Calculated properties

| crystal | symmetry | theory | result |
|---|---|---|---|
| V2Te2O7F2 | P-1 | r2SCAN+U+rVV10 | exfoliation energy normalised by in-plane area 45.0 meV Å⁻²; per-atom exfoliation energy 120 meV per atom; depth of the monolayer valence band maximum below the vacuum level 6.18 eV |
| rhombohedral InP2S6 | R3 | r2SCAN+rVV10 | exfoliation energy normalised by in-plane area 16.1 meV Å⁻²; per-atom exfoliation energy 56 meV per atom; monolayer density of states at the Fermi level 0.61 per eV per atom; monolayer work function 6.70 eV; monolayer total magnetic moment 0.91 μB per formula unit |
| monoclinic MnTaSe4 | C2/m | r2SCAN+rVV10 | exfoliation energy normalised by in-plane area 21.9 meV Å⁻²; per-atom exfoliation energy 81 meV per atom; monolayer density of states at the Fermi level 0.32 per eV per atom; monolayer work function 5.30 eV; monolayer total magnetic moment 3.87 μB per formula unit |
| Ba(PF6)2 | P1 | r2SCAN+rVV10 | exfoliation energy normalised by in-plane area 9.4 meV Å⁻²; per-atom exfoliation energy 14 meV per atom; depth of the monolayer valence band maximum below the vacuum level 11.09 eV; electron affinity of an isolated layer 2.45 eV |
| monoclinic CoF3 | C2/m | r2SCAN+U+rVV10 | exfoliation energy normalised by in-plane area 13.3 meV Å⁻²; per-atom exfoliation energy 39 meV per atom; depth of the monolayer valence band maximum below the vacuum level 10.10 eV; electron affinity of an isolated layer 7.44 eV |
| monoclinic Ca2MgBr6 | C2/m | r2SCAN+rVV10 | exfoliation energy normalised by in-plane area 10.2 meV Å⁻²; per-atom exfoliation energy 49 meV per atom; exfoliation energy relative to a lower-energy bulk stacking 10.5 meV Å⁻²; depth of the monolayer valence band maximum below the vacuum level 7.88 eV |
| triclinic ZnCr2F12 | P-1 | r2SCAN+U+rVV10 | exfoliation energy normalised by in-plane area 16.9 meV Å⁻²; per-atom exfoliation energy 25 meV per atom; depth of the monolayer valence band maximum below the vacuum level 9.37 eV; electron affinity of an isolated layer 8.43 eV |
| monoclinic GaCl | C2/m | r2SCAN+rVV10 | exfoliation energy normalised by in-plane area 10.8 meV Å⁻²; per-atom exfoliation energy 55 meV per atom; depth of the monolayer valence band maximum below the vacuum level 4.88 eV; electron affinity of an isolated layer 3.89 eV; monolayer thickness excluding van der Waals radii 3.42 Å |
| orthorhombic Sr3Cu | Cmcm | r2SCAN+rVV10 | exfoliation energy normalised by in-plane area 49.2 meV Å⁻²; per-atom exfoliation energy 283 meV per atom; monolayer density of states at the Fermi level 0.93 per eV per atom; monolayer work function 2.80 eV; monolayer thickness excluding van der Waals radii 4.40 Å |
| monoclinic PSeS3 | P21/c | r2SCAN+rVV10 | exfoliation energy normalised by in-plane area 13.2 meV Å⁻²; per-atom exfoliation energy 60 meV per atom; depth of the monolayer valence band maximum below the vacuum level 6.25 eV; electron affinity of an isolated layer 4.12 eV |
| orthorhombic LaI2Cl | Cmcm | r2SCAN+rVV10 | exfoliation energy normalised by in-plane area 11.0 meV Å⁻²; per-atom exfoliation energy 58 meV per atom; exfoliation energy relative to a lower-energy bulk stacking 12.3 meV Å⁻²; depth of the monolayer valence band maximum below the vacuum level 6.71 eV |
| BaSrZnAl | R3m | r2SCAN+rVV10 | exfoliation energy normalised by in-plane area 35.7 meV Å⁻²; per-atom exfoliation energy 158 meV per atom; monolayer density of states at the Fermi level 0.67 per eV per atom; work function difference ΔΦ between the two faces of the monolayer 0.03 eV; monolayer total magnetic moment 0.65 μB per formula unit |